First-principles data

Crystal; Symmetry; System; Theory; Remark; Result; observed
CaMgMo₂N₆; No. 1; under biaxial strain of -1% in the (010) plane; HSE06@PBE; -; calculated band gap 1.09 eV; -
Pb4SSe2Te; Cccm; -; DFT-r2SCAN; doubtful; mean electron effective mass 0.17 electron masses; -
Ga₂Al₄Sb₃As₃; No. 8; -; DFT-HSE06; doubtful: it includes the strain energy of another functional's geometry; formation energy -0.38 eV per atom; -
C₃H₈ClNO₄; No. 14; P = 2 GPa; HSE06+D3; -; "longest distance from N to its first shell of neighbours 1.028 Å; change in volume -9.070 %"; -
RhPtAgAl; No. 216; -; PBEsol+DMFT; -; "largest lasting moment of a d shell in the paramagnet 0.110 μB; largest instantaneous moment of a d shell 1.175 μB; mass enhancement of the quasiparticles 1.116"; -
C₄H₄AlI₃N₂; No. 2; -; optPBE-vdW; doubtful; mean electron effective mass 4.71 electron masses; -
Nb7Ru; Im-3m; +3% uniaxial strain along [001]; HISS; -; calculated band gap 0.00 eV; -
C₁₄H₂₄N₂NiO₁₅P₄; No. 15; -; r2SCAN+rVV10; -; "lattice constant a 18.61 Å; lattice constant b 17.38 Å; lattice constant c 7.194 Å; density 1.942 g/cm³; mean distance to the nearest neighbour 1.171 Å; β of the conventional cell 109.2 °"; -
NaGaS₂; No. 122; in the AgGaS₂ lattice; DFT-PBEsol; doubtful; hole mass (harmonic mean over directions) 0.733 m_e; -
In₇AlAs₂Sb₆; No. 6; -; DFT-r2SCAN; -; volume 32.7 Å³ per atom; -
Pb₄CdS₃Se₂; No. 139; uniaxially strained by +2.4% along [001], zero transverse strain; DFT-r2SCAN; -; "energy relative to the unstrained cell 3.649 meV/atom; uniaxial stress, positive in tension 1.706 GPa"; -
KVCl₆; No. 216; uniaxially strained by +2% along [111], zero transverse strain; DFT-PBEsol; doubtful; mean electron effective mass 1.62 electron masses; -
LiO2Br; Cmcm; -; r2SCAN+D3(BJ); doubtful; hole mass (harmonic mean over directions) 3.108 m_e; -
ordered In₀.₂₅Al₀.₇₅As; No. 7; -; DFT-HSE06; -; "density 4.266 g/cm³; mean distance to the nearest neighbour 2.470 Å; lattice constant a 7.074 Å; lattice constant b 8.176 Å; lattice constant c 7.071 Å; β of the conventional cell 109.4 °"; -
TaCo4Au; F-43m; -; DFT-PBEsol; -; formation energy -0.13 eV per atom; -
C₈H₁₀O₄; No. 4; -; rVV10; -; formation energy -0.45 eV per atom; -
BaMg₂Au₂; No. 139; uniaxially strained by +1.5% along [001]; DFT (LDA); -; "density of states within about 0.2 eV of the Fermi level 0.457 states/eV per atom; energy relative to the unstrained cell 0.924 meV/atom; uniaxial stress, positive in tension 0.856 GPa"; -
Nb₂VPt; No. 131; magnetic moments reversed on every other (100) plane; HSEsol; -; "density of states within about 0.4 eV of the Fermi level 0.543 states/eV per atom; largest spin moment on one atom 0.969 μB"; -
EuCu₂Ga₂; No. 129; -; DFT-HSE06; -; lowest optical phonon at the zone centre (negative if imaginary) 37.09 cm⁻¹; -
fluorite-type PtSn₂; -; +4.5% shear deformation between [110] and [001]; DFT-r2SCAN; -; calculated band gap 0.00 eV; -
W₂Pt₄Ni₃; No. 12; uniaxially strained by +2.4% along [100]; HISS; -; calculated band gap 0.00 eV; -
GaS; No. 225; in the GaSe lattice; DFT-r2SCAN; -; "density of states within about 0.2 eV of the Fermi level 0.474 states/eV per atom; mean Fermi velocity 7.718 10⁵ m/s; elastic constant C11 8.51 GPa; elastic constant C12 52.29 GPa; elastic constant C44 29.29 GPa"; -
Ag₅Cu₃; No. 10; -; DFT-r2SCAN; -; formation energy 0.08 eV per atom; -
Cu6Fe2GeS8; P-4m2; -; DFT-r2SCAN; not the ground state; formation energy -0.43 eV per atom; -
C8H12S4; P-1; -; HSE06+D3; -; longest distance from S to its first shell of neighbours 1.610 Å; -
W₂Mo₂NbCrC₆; No. 8; under biaxial strain of -2.4% in the (001) plane; DFT-r2SCAN; -; "density of states within about 0.4 eV of the Fermi level 0.322 states/eV per atom; mean in-plane stress, positive in tension -19.81 GPa"; -
BaSrIrMg; R3m; -1.2% biaxial strain in the (0001) plane; DFT-PBEsol; -; volume 35.1 Å³ per atom; -
Nb₃S₂Te₄; No. 156; -; r2SCAN+SOC; -; density of states within about 0.2 eV of the Fermi level 1.068 states/eV per atom; -
Sb2S3; R-3c; at 0.5 GPa; DFT-HSE06; -; "onset of strong absorption (10 per μm) 2.475 eV; reflectance at 589 nm 29.76 %; refractive index at 589 nm 3.400; extinction coefficient at 589 nm 0.036; refractive index at 193 nm 1.691; extinction coefficient at 193 nm 2.229"; Sb2S3 (amorphous) at ambient pressure: refractive index 3.148 (at 633 nm, ellipsometry)
orthorhombic SnSe; No. 62; +2.25% shear deformation between [100] and [001]; r2SCANh; -; calculated smallest direct gap 1.550 eV; unstrained SnSe (orthorhombic, Pnma): smallest direct gap 1.2 eV (300 K)
VCrB₄; No. 51; in the VWB₄ lattice; AM05; -; net magnetic moment 0.25 μB per atom; -
Zn₃Cd₃S₅Se; No. 1; in the Mg₃Zn₃S₅Se lattice; DFT-PBEsol; -; mean electron effective mass 0.14 electron masses; -